Calculated properties

Cu interstitial migration in GaSb (path: the lowest for long-range travel, charge +1) was studied in DFT-PBEsol (remark: a rival form or path lies close; not checked against measurements), where its activation volume for migration (positive when the barrier increases with pressure) equals -5.0 Å^3, its dE_m/dε for in-plane biaxial strain, (001) plane (ε > 0 in tension, min. over orientations) equals 14 meV/%, its strain derivative of the migration barrier for biaxial strain in the (001) plane (tensile positive), maximum over orientations equals 19 meV/%, its (∂Em/∂ε)_min over orientations, uniaxial stress along [110], tension positive equals 7 meV/% and its maximum strain derivative of the migration barrier over orientations, uniaxial stress along [110] (tensile strain positive) equals 11 meV/%. Within rev-vdW-DF2//r²SCAN+rVV10, the etch step NF3(g) → F (on 1 Si) + NF2 (on 1 Si) (NF3 breaking its N-F bond) on unpassivated Si(111)-2×2 with adatoms and rest atoms (1.54 nm² surface cell) (remark: not checked against measurements) is found to have a binding energy of the reactant on the surface before reaction (negative if bound) of -0.19 eV and an energy of the product relative to the separated reactants of -4.69 eV. Within DFT-PBEsol, a supported 2-atom Co cluster on hydroxylated m-HfO2(-111) bearing 2.3 terminal and 2.3 bridging OH groups per square nanometre (most stable structure located, not reacted with the substrate) (remark: the same calculation in r2SCAN+rVV10 missed its lab check) is found to have an energy released per atom when isolated adatoms aggregate into the cluster (positive if exothermic) of 0.26 eV, an E_detach (one atom to an isolated adatom) of 0.53 eV, an energy per atom relative to the bulk metal of 2.68 eV and a cluster binding energy per atom with respect to atoms in vacuum (> 0 if bound) of 3.14 eV. The point defect Ir_Zn in ZnO (total magnetic moment 0 μB for q = +3 and 1 μB for q = +2) was studied in DFT-HSE06 (remark: from an extrapolated curve; such barriers missed their lab check, and real ones can be far lower), where its height of the crossing point above the initial-state minimum in the configuration coordinate diagram, electron capture at q = +3 equals 0.08 eV. Rh(100) with adsorbed CHCCH(CH)O was studied in rev-vdW-DF2, where its minimum bond length from adsorbed-species carbon to surface rhodium equals 2.01 Å, its minimum bond length from adsorbed-species oxygen to surface rhodium equals 2.09 Å, its d_max(C-H) within the adsorbate equals 1.11 Å, its longest intra-adsorbate C-C bond length equals 1.53 Å and its intra-adsorbate C–O bond length equals 1.45 Å. Within r²SCAN+rVV10 on rescaled PBEsol geometries, the [01-1]-oriented step edge, as found on vicinal surfaces inclined toward (111), on the (211) face of W in Im-3m, No. 229 (non-reconstructed (533) vicinal slab, 1 ML step height, 14.6 Å terrace width) (remark: this method missed its lab check; not converged with the slab's thickness or the k-mesh; run without spin, though a magnetic state lies lower; depends on the convention for the terraces' area, here their perpendicular projection) is found to have a formation energy per step-edge period of 438 meV and a formation energy per unit length of step edge of 97.8 meV/Å. F on O's site in wurtzite BeO in P63mc (net spin 1 μB at charge -2 and 0 μB at charge -3, in a metastable form at charge -3) was studied in HISS (remark: one charge is never the lowest (negative U); this method missed its lab check), where its triple acceptor level (3-/2-) above Ev equals 9.63 eV and its triple acceptor level (3-/2-) below Ec equals 1.21 eV. an antiparallel bilayer made of MgBr2 lying on HfSe2, stacked midway between the AbC AcB and AbC BaC configurations (stacking order: bottom → top, anions: uppercase, in-plane lattices: strained to match) was studied in HSE06-D3(BJ) on r²SCAN+rVV10 geometries (remark: not checked against measurements; sensitive to the layer spacing, which this method didn't relax), where its energy measured from that of the AbC AcB stacking sequence equals 20.83 meV per unit cell. Within harmonic transition-state theory on rev-vdW-DF2, the Langmuir–Hinshelwood step N2H4* + O* → NH2NH* + OH* on the (0001) surface of Ru precovered with 5.9 O per nm² (surface cell area 1.02 nm²) (remark: this method missed its lab check on clean surfaces' barriers) is found to have a log10 of the forward rate constant in s⁻¹ at 200 °C, per site at unit coverages of 9.8 and a log10 of the forward rate constant in s⁻¹ at 300 °C, per site at unit coverages of 10.3. CH3CHOH coadsorbed with EtCp on Mo(110) (EtCp preadsorbed at 2.3 nm⁻²) (surface cell area 1.75 nm²) was studied in rev-vdW-DF2, where its minimum bond length from adsorbed-species carbon to surface molybdenum equals 2.27 Å, its minimum bond length from adsorbed-species hydrogen to surface molybdenum equals 2.04 Å, its minimum bond length from adsorbed-species oxygen to surface molybdenum equals 2.29 Å, its d_max(C-H) within the adsorbate equals 1.15 Å, its r(C–C) within the adsorbate equals 1.53 Å and its intra-adsorbate C–O bond length equals 1.50 Å. An O atom (neighbours Ga at 1.77 Å (which has 4 O), Ga at 1.83 Å (4 O), Ga at 2.19 Å (6 O); 3.29 Å from the defect) at an O vacancy holding one H (charge +1; as H on metal; the missing O was bonded to 3 Ga; nearest metals Ga at 1.7 Å, Ga at 1.9 Å, Ga at 2.8 Å, Ga at 2.9 Å and Ga at 3.2 Å) in Ga2O3 in the amorphous state was studied in LAK ΔSCF on r²SCAN geometries (remark: not checked against measurements; a learned potential made the glass; without the cell's charged background, about 0.2 eV higher per unit of positive charge), where its ΔEB(O 1s) with respect to the pristine-film O average equals 0.20 eV. Within DFT-r2SCAN, wurtzite-type ZnO containing Ce at 2.08% of cation sites and charge-balancing cation vacancies at 2.08% of cation sites (zero stress, single Zn46CeO48 SQS, monodomain state) (remark: not checked against measurements) is found to have an elastic constant C11 of 189 GPa, an elastic constant C12 of 114 GPa, an elastic constant C13 of 101 GPa, an elastic constant C33 of 211 GPa and an elastic constant C44 of 34 GPa. Within optB86b-vdW on r²SCAN geometries, the point defect Ir_Os in OsAl in Pm-3m, No. 221 (remark: not checked against measurements) is found to have a solution energy of Ir relative to bulk Ir and bulk Os of -1.24 eV. Within r²SCAN+rVV10, the band of the bend of OH bonded to Hf and Si (the higher in wavenumber of 2 such; one mode per cell) at the reacting site after the step O-H* + Hf(NMe2)4 → O-Hf(NMe2)3* + HNMe2 on 4H-SiC(0001) with 1 ML of OH atop the surface Si atoms (cell area 1.0 nm²) (remark: an idealized termination; the product may have lower forms) is found to have a harm. freq. of 1143 cm-1. The etch step (*NH)SiF2(CH3) + HF(g) + NH3(g) → *NH2 + NH3(g) + SiF3(CH3)(g) (HF breaking the last Si-N back bond, with NH3 as the proton's relay) on α-cristobalite SiO2(101) surface with 4.9 single silanols/nm² (1.63 nm² surface cell) was studied in HSE06-D3(BJ)//r²SCAN+rVV10 with a ωB97M-V cluster correction (remark: not checked against measurements; a better way to the gas may need less), where its ΔE for desorbing both volatile reaction products equals 0.82 eV. Within HSE06 (relaxed in HSE06), H interstitial in amorphous In-Mg-O (In:Mg = 5:1) (sample size 17 (sites that can act as electron traps), Fermi level at EC) (remark: a learned potential made the glass; not checked against measurements) is found to have a fraction of sites for which q = +1 is the stable charge state of 100 %. Within HSE06 + one-dimensional multiphonon theory, Mo on Ge's site in rutile GeO2 in P42/mnm (net spin 0 μB at charge +2 and 1 μB at charge +1) (remark: other routes probably dominate; such values missed their lab check badly, and real capture can be far faster) is found to have a direct non-radiative multiphonon capture cross-section for holes at 150 K, defect initially in charge state +1 of 1.2e-22 cm², a direct non-radiative multiphonon capture cross-section for holes at 450 K, defect initially in charge state +1 of 1.4e-21 cm², a hole capture coefficient Cp at 300 K by direct multiphonon capture, initial charge state +1 of 7.3e-15 cm³/s and an Ea(σp) near 300 K, q = +1 before capture of 0.05 eV. An In atom (bonded to 5 O at 2.08 to 2.22 Å) in In-Ga-Zn oxide (amorphous, 3:1:1 metal atomic ratio) (non-defective cell, melt-quench realization 5) was studied in r²SCAN with semicore states (remark: such values missed their lab check, which had only other elements; a learned potential made the glass), where its ¹¹⁵In NQCC (C_Q) equals 415 MHz. Within DFT-r2SCAN, Se on O's site in bixbyite In2O3 in Ia-3 (net spin 1 μB at charge +1 and 0 μB at charge 0) (remark: one charge is never the lowest (negative U); the host also self-traps holes; such energies were too low in their lab check) is found to have an Eem for hole capture at q = 0 (vertical, if radiative) of 0.09 eV. Within DFT-r2SCAN, a Zn atom (bonded to 4 O; 3.98 Å from the defect) at an O vacancy holding one H (charge -1; as H on metal; the missing O was bonded to 2 Ga and 2 Zn; nearest metals Ga at 1.8 Å, Zn at 2.2 Å, Ga at 2.4 Å, Zn at 3.3 Å and Ga at 3.6 Å) in In-Ga-Zn oxide (amorphous, 1:3:2 metal atomic ratio) (remark: such values missed their lab check; a learned potential made the glass; metals trap two of the electrons, and in HSE06 such forms are almost never as stable as charge +1) is found to have an electric quadrupole interaction constant C_Q(⁶⁷Zn) of 24.2 MHz and an EFG asymmetry parameter η of 0.78. Within HSE06 on r²SCAN+rVV10 geometries, Ce-doped polar orthorhombic Hf0.5Zr0.5O2 (Pca2₁) with Ce on 12.5% of cation sites (film orientation (111), biaxial strain -2%, one Hf14Zr14Ce4O64 SQS, switching path: uniform, polar ↔ spacer layer swap) is found to have a calculated band gap (at the transition state) of 4.1 eV. A lattice Si atom given an initial recoil energy in Si2N2O (in sinoite (c < b < a), an atom bonded to 3 N and 1 O in a 200-atom cell at 0 K, recoiling along [-0.32 1 -0.84], 36° off-bond, 1.0 Å from the O atom 3.6 Å ahead, one 61.6 eV recoil event) was studied in r²SCAN molecular dynamics, where its potential energy increase ΔU with respect to the ideal lattice after 413.66 fs equals 21.71 eV and its potential energy increase ΔU with respect to the ideal lattice after 619.76 fs equals 15.85 eV. The mean spectrum of 8 random O atoms in amorphous InGaZnO4 cooled from the melt at 270 K/ps (melt-quench model no. 7, without defects, 1 eV smearing, energy calibration from the experimental ZnO peak position) was studied in LAK with a full core hole on r²SCAN geometries (remark: such values missed their lab check; a learned potential made the glass), where its O K-edge onset energy (σ = 0.25 Mb) equals 532.03 eV, its normalized first moment of the O K-edge XAS spectrum over 528–548 eV equals 538.63 eV and its E_peak of the O K-edge absorption (single peak) equals 534.8 eV. Within RPBE//r²SCAN+rVV10, the ligand transfer F* + Al(CH3)3 → CH3* + AlF(CH3)2, which hands CH3 to a top Mg atom (originally bonded to 5 F; already with 1 CH3 in place of as many F) on MgF2 (110) (1.58 nm² surface cell) (remark: not checked against measurements; the product has a lower form) is found to have a ΔEr from isolated reactants to desorbed products of 2.15 eV.